crystal; space group; system; functional; remark; result; measured
Mo4ZrSTe9; Cm, No. 8; -; r2SCAN+rVV10; -; "ρ_calc 7.057 g/cm^3; mean nearest-neighbour distance 2.683 angstrom; a-axis lattice constant 23.29 angstrom; b lattice parameter 3.560 angstrom; lattice parameter c 9.482 angstrom; β (conventional cell) 97.73 °"; -
RaCrS2; P4/nmm, No. 129; AFM, alternating (100) planes; PBEsol; -; "largest atomic spin magnetic moment 3.122 μB; ΔE vs. ferromagnetic start -3.90 meV per Cr atom"; -
Nb2GaC MAX phase; P6_3/mmc, No. 194; +1.6% strain applied along the [11-20] axis; MGGAC; -; theoretical E_gap 0.00 eV; -
VRh8; I4/mmm, No. 139; -; r2SCAN-L; -; density of states within about 0.2 eV of the Fermi energy 1.091 states/eV per atom; -
La6GePb2; Amm2, No. 38; -; HSE06; -; density of states within about 0.2 eV of the Fermi energy 0.631 states/eV per atom; -
GdBi2O4Cl; P4/mmm, No. 123; -3% equibiaxial strain in (001); PBEsol+SOC; -; magnetic moment per atom 0.87 Bohr magnetons per atom; -
Ba2CuInO3S; P4/nmm, No. 129; [110], [001] shear strain component = +4.5%; HSE06; -; "strong optical absorption onset E_onset at 10 μm⁻¹ 3.647 eV; 589 nm reflectivity 16.52 %; n(589 nm) 2.364; extinction coefficient at 589 nm 0.103; n(193 nm) 2.468; extinction coefficient at 193 nm 0.779"; -
Pb4GeS2Se3; R-3m, No. 166; -; optB88-vdW; -; V/N 28.3 Å^3/atom; -
Pd3Si4; C2/m, No. 12; -; SevenNet-0 (machine-learned potential); -; bulk modulus B 136 GPa; -
C6H6S6; P2_1/c, No. 14; at 1.5 GPa; HISS; -; theoretical E_gap 3.88 eV; -
CS14; R-3m; at 1.5 GPa; HSE06+D3(BJ); without LO-TO splitting; highest optical phonon frequency at Γ 1562 1/cm; -
L12 Pt3Sn; Pm-3m; -1% uniaxial strain along [111]; r2SCAN; -; "density of states within about 0.2 eV of the Fermi energy 0.287 states/eV per atom; average Fermi velocity 3.181 10⁵ m/s; total energy per atom referenced to zero strain 0.988 meV atom⁻¹; uniaxial tensile stress (negative in compression) -1.999 GPa"; -
Ti3TaTl2C2; P3m1, No. 156; at 4.5 GPa; r2SCAN; -; volume change -2.862 %; -
MgSc2Pb2; P4/mbm, No. 127; -; SevenNet-l3i5 (machine-learned potential); -; "single-crystal elastic constant C44 26.58 GPa; ν_VRH 0.335; longitudinal wave velocity of the polycrystalline aggregate 3.430 km/s; aggregate shear-wave velocity VS 1.708 km/s; θD from elastic constants 194.5 K"; -
Mn3Fe2Co2; Fmmm; -; r2SCAN; -; "a-axis lattice constant 2.981 angstrom; b lattice parameter 4.183 angstrom; lattice parameter c 28.72 angstrom; ρ_calc 7.316 g/cm^3; mean nearest-neighbour distance 2.460 angstrom; minimum first-shell distance around Co 2.410 angstrom"; -
Sc4RhCo2Zn; R-3m, No. 166; -; PET-OMat-S (machine-learned potential); -; ΔEf -0.50 eV atom⁻¹; -
BeTiIrAl; F-43m; -; HSE06; -; ΔEf -0.82 eV atom⁻¹; -
monoclinic benzene (C6H6); P2_1/c, No. 14; -1.5% equibiaxial strain in (001); r2SCAN+D3(BJ)-ATM; -; me* 1.46 m_e; -
Na2AgTlF6; R3, No. 146; at 5 GPa; HSE06; -; volume change -10.11 %; -
BaCaNH; P6_3mc, No. 186; -; r2SCAN; -; theoretical Eg^dir 2.139 eV; -
HfV2Se6; C2/m, No. 12; lattice fixed to that of HfPt2Se6; LDA; -; "density of states within about 0.2 eV of the Fermi energy 0.697 states/eV per atom; spin polarization near the Fermi level 82.02 %; largest atomic spin magnetic moment 1.262 μB"; -
Ga2SeS; R3m; -; r2SCAN+D4; -; mh* (harmonic average over directions) 0.411 m_e; -
NaBeBi; P4/nmm, No. 129; -; MS2; -; mh* (harmonic average over directions) 0.118 m_e; -
Mn5FePt2Ni8; P-1, No. 2; -3% equibiaxial strain in (001); PBEsol; doubtful; magnetic moment per atom 0.80 Bohr magnetons per atom; -
Ti5Pd; P4/mmm, No. 123; -0.8% strain applied along the [001] axis; r2SCAN; -; "density of states within about 0.2 eV of the Fermi energy 1.180 states/eV per atom; total energy per atom referenced to zero strain 0.413 meV atom⁻¹; uniaxial tensile stress (negative in compression) -0.552 GPa"; -
Ti5FeZn4; P4/mmm, No. 123; lattice fixed to that of Zr5FeZn4; r2SCAN; doubtful; theoretical E_gap 0.00 eV; -
Ba6MoW3O18; R3, No. 146; -; DSH; -; theoretical E_gap 5.74 eV; -
Co4ZnGa3; R-3m, No. 166; -; LDA; -; density of states within about 0.2 eV of the Fermi energy 0.347 states/eV per atom; -
SiC; P3m1, No. 156; -; EV93; -; "strong optical absorption onset E_onset at 10 μm⁻¹ 4.779 eV; 589 nm reflectivity 21.43 %; n(589 nm) 2.724; extinction coefficient at 589 nm 0.000; n(193 nm) 3.975; extinction coefficient at 193 nm 1.594"; SiC (phase not stated): refractive index = 2.65 (visible)
CeNF; R-3m, No. 166; [1-100], [0001] shear strain component = +5.4%; PBEsol; -; theoretical E_gap 0.97 eV; -
TiPtGa; P6_3/mmc, No. 194; -; r2SCAN; -; "a-axis lattice constant 4.376 angstrom; lattice parameter c 5.511 angstrom; ρ_calc 11.37 g/cm^3; mean nearest-neighbour distance 2.603 angstrom"; -
TaSi5C6; P-4m2, No. 115; -; PET-MAD-S 1.6 (machine-learned potential); -; ΔEf -0.21 eV atom⁻¹; -